MoO2Cl2 adsorbed on Si(111), with one Cl on each top Si atom, coverage 0.87 per nm², intact | RPBE-D3//r2SCAN+rVV10 (remark: not checked against measurements) | Ead (negative values indicate attraction to the surface) -0.31 eV
hexafluoroacetylacetone (enol) adsorbed on amorphous SiO2 with 4.1 F per nm², molecularly adsorbed at 0.69 per nm² | rev-vdW-DF2//r2SCAN+rVV10 (remark: not checked against measurements; one small patch, and a learned potential made the glass; the surface is metastable, as it has a lower form) | Ead (negative values indicate attraction to the surface) -0.69 eV
SiMe3(NEt2) adsorbed on β-Si3N4(0001) with 6.0 NH2 and 6.0 NH per nm², molecularly adsorbed at 0.67 per nm² | rev-vdW-DF2//r2SCAN+rVV10 (remark: not checked against measurements) | Ead (negative values indicate attraction to the surface) -0.54 eV
H₂ on the (111) surface of iridium precovered with 2.9 PF₃ species per nm², surface cell area 1.03 nm² | RPBE//rev-vdW-DF2 (remark: the same calculation in rev-vdW-DF2 missed its lab check on clean surfaces) | adsorption energy, with more negative values meaning stronger binding -0.04 eV | coverage-induced change in adsorption energy from the clean surface (positive if weaker) -0.07 eV
SiH2 adsorbed on hydroxylated monoclinic ZrO2(-111), with 4.5 bridging OH per nm², coverage 0.75 per nm², intact | rev-vdW-DF2//r2SCAN+rVV10 (remark: not checked against measurements; a bond of the surface opens) | Ead (negative values indicate attraction to the surface) -2.45 eV
O₃ adsorbed on OH-terminated amorphous Al₂O₃ (7.2 OH nm⁻²), molecularly adsorbed at 0.90 per nm² | HSE06-D3//r2SCAN+rVV10 (remark: not checked against measurements; one small patch, and a learned potential made the glass; the surface is metastable, as it has a lower form) | Ead (negative values indicate attraction to the surface) -0.34 eV
AlCl₃ on the hydrogen-terminated diamond (111) surface (one H per top-layer C atom), molecularly adsorbed at 1.14 per nm² | ωB97M-V//r2SCAN+rVV10 (remark: not checked against measurements; counts from the monomer, though the vapour can be largely dimers) | Ead (negative values indicate attraction to the surface) -0.53 eV
CHF₃ on Ru(0001) bearing a (2×2) quarter layer of O at hcp sites, molecularly adsorbed at 0.99 per nm² | r2SCAN+rVV10 (remark: not checked against measurements) | Ead (negative values indicate attraction to the surface) -0.43 eV
BuSH adsorbed on hydroxylated monoclinic HfO2(-111), with 2.3 terminal OH and 2.3 bridging OH per nm², molecularly adsorbed at 0.76 per nm² | ωB97M-V//r2SCAN+rVV10 (remark: not checked against measurements) | Ead (negative values indicate attraction to the surface) -1.27 eV
PCl₃/Ge(100) adsorption system, bare p(2×2) substrate with buckled dimers, molecularly adsorbed at 0.78 per nm² | RPBE-D3//r2SCAN+rVV10 (remark: the same calculation in r2SCAN+rVV10 missed its lab check; at best metastable, as a reacted form is lower in r2SCAN+rVV10) | Ead (negative values indicate attraction to the surface) -0.67 eV
adsorbed HF on fluorinated bixbyite-phase In₂O₃(111) with a bridging F density of 3.4 nm⁻², molecularly adsorbed at 0.56 per nm² | HSE06-D3//r2SCAN+rVV10 (remark: not checked against measurements; partly dissociated, with a bond stretched by over 18%; at best metastable, as a reacted form is lower in r2SCAN+rVV10; a bond of the surface opens) | Ead (negative values indicate attraction to the surface) -1.09 eV
NH₂ over W(110) half covered by a (2×1) O adlayer in threefold hollows, molecularly adsorbed at 0.88 per nm² | RPA@PBEsol//r2SCAN+rVV10 (remark: not checked against measurements) | Ead (negative values indicate attraction to the surface) -3.50 eV
O₂ adsorbate on a clean NiSi(010) substrate, space group Pnma (No. 62, standard setting), b shortest, molecularly adsorbed at 0.89 per nm² | r2SCAN+rVV10 (remark: not checked against measurements; the thin slab distorts; the surface is metastable, as it has a lower form; at best metastable, as a reacted form is lower in r2SCAN+rVV10) | Ead (negative values indicate attraction to the surface) -3.37 eV
HNEt2 adsorbed on bare Cu(111), molecularly adsorbed at 1.14 per nm² | r2SCAN+rVV10 (remark: this method missed its lab check) | Ead (negative values indicate attraction to the surface) -1.09 eV
Ru(acac)3 adsorbed on bare Co(0001), coverage 0.68 per nm², intact | vdW-DF2 (remark: the same calculation in r2SCAN+rVV10 missed its lab check) | Ead (negative values indicate attraction to the surface) -0.12 eV
SiH(NMe2)3 adsorbed on θ-TaN(0001), with a full layer of NH in the places of the next N, coverage 1.12 per nm², intact | vdW-DF2 (remark: not checked against measurements; an idealized termination) | Ead (negative values indicate attraction to the surface) -0.65 eV
SiH₂Cl₂(ads) on CoSi(100) with Co/Si termination | optB88-vdW//rev-vdW-DF2 (remark: the same calculation in rev-vdW-DF2 missed its lab check; some starts fell apart, so it may be short-lived) | adsorption energy, with more negative values meaning stronger binding -1.60 eV | ΔEf (vs. HCl(g), SiH₄(g), H₂(g)) -3.25 eV
GeH₄ adsorbed at the bare (100) facet of TiN, molecularly adsorbed at 0.86 per nm² | r2SCAN+rVV10 (remark: this method missed its lab check; the program warned about an electronic state) | Ead (negative values indicate attraction to the surface) -0.45 eV
SiMe3Cl adsorbed on GaN(0001), with OH on three in four of the top Ga atoms and H2O on the rest, molecularly adsorbed at 0.95 per nm² | HSE06-D3//r2SCAN+rVV10 (remark: not checked against measurements; the slab has an unscreened polarization field; the surface is metastable, as it has a lower form; at best metastable, as a reacted form is lower in r2SCAN+rVV10) | Ead (negative values indicate attraction to the surface) -0.48 eV
AlFI₂(ads) on CoAl(110) with Al/Co termination | RPBE//rev-vdW-DF2 (remark: the same calculation in rev-vdW-DF2 missed its lab check; an adsorbate has partly split; some starts fell apart, so it may be short-lived) | adsorption energy, with more negative values meaning stronger binding -2.18 eV | energy of formation from Al(s), HF(g), HI(g) and H₂(g) -5.13 eV
adsorbed SiF₄ on an unsupported MoS₂ monolayer, molecularly adsorbed at 0.72 per nm² | ωB97M-V//r2SCAN+rVV10 (remark: not checked against measurements) | Ead (negative values indicate attraction to the surface) -0.27 eV
acetic acid adsorbed on hydroxylated rutile SnO2(110), with 4.7 terminal OH and 4.7 bridging OH per nm², coverage 0.78 per nm², intact | ωB97M-V//r2SCAN+rVV10 (remark: not checked against measurements; depends on the slab's thickness) | Ead (negative values indicate attraction to the surface) -0.75 eV
NO on clean anatase TiO₂(101), molecularly adsorbed at 0.86 per nm² | ωB97M-V//r2SCAN+rVV10 (remark: not checked against measurements) | Ead (negative values indicate attraction to the surface) -0.39 eV
H₂ adsorbed at the Ru/Si-terminated (110) face of CsCl-type RuSi | optB88-vdW//rev-vdW-DF2 (remark: the same calculation in rev-vdW-DF2 missed its lab check) | adsorption energy, with more negative values meaning stronger binding -0.26 eV
RhH(PF₃)₄ on Si-terminated MnP-type RhSi(011), axes b < a < c | r2SCAN+rVV10//rev-vdW-DF2 (remark: the same calculation in rev-vdW-DF2 missed its lab check) | adsorption energy, with more negative values meaning stronger binding -0.79 eV | energy of formation from Rh(s), HF(g), PH₃(g) and H₂(g) -9.15 eV
adsorbed CO on hydroxylated bixbyite-type Y₂O₃(111), 3.1 bridging OH/nm², molecularly adsorbed at 0.52 per nm² | r2SCAN+rVV10 (remark: not checked against measurements) | Ead (negative values indicate attraction to the surface) -0.43 eV
N2 adsorbed on Rh(111) precovered with 4.0 NH per nm², 1.01 nm² cell | r2SCAN+rVV10//rev-vdW-DF2 (remark: the same calculation in rev-vdW-DF2 missed its lab check on clean surfaces; the slab's lower magnetic state isn't used) | adsorption energy, with more negative values meaning stronger binding -0.68 eV | coverage-induced change in adsorption energy from the clean surface (positive if weaker) 0.08 eV
SiF₄ on Mo(321) | rev-vdW-DF2 (remark: this method missed its lab check) | adsorption energy, with more negative values meaning stronger binding -0.28 eV | ΔEf (vs. HF(g), SiH₄(g), H₂(g)) -5.43 eV
SiHF₃ adsorbed on the (110) facet of Mo₃Si with Si as the terminating layer | RPBE//rev-vdW-DF2 (remark: the same calculation in rev-vdW-DF2 missed its lab check) | adsorption energy, with more negative values meaning stronger binding -0.13 eV | ΔEf (vs. HF(g), SiH₄(g), H₂(g)) -3.65 eV
AlMe2Cl adsorbed on Si0.5Ge0.5(100)-(2×1), with one H on each dimer atom, molecularly adsorbed at 0.82 per nm² | r2SCAN+rVV10 in VASP (remark: not checked against measurements; one random arrangement of the alloy; counts from the monomer, though the vapour can be largely dimers) | Ead (negative values indicate attraction to the surface) -0.67 eV
TaCl₅ adsorbed at the bare (110) facet of RuAl, molecularly adsorbed at 1.00 per nm² | r2SCAN+rVV10 in VASP (remark: this method missed its lab check; at best metastable, as a reacted form is lower in r2SCAN+rVV10) | Ead (negative values indicate attraction to the surface) -3.54 eV
pyridine adsorbate on a bare Ti(0001) slab, molecularly adsorbed at 0.84 per nm² | vdW-DF2 (remark: the same calculation in r2SCAN+rVV10 missed its lab check) | Ead (negative values indicate attraction to the surface) -2.85 eV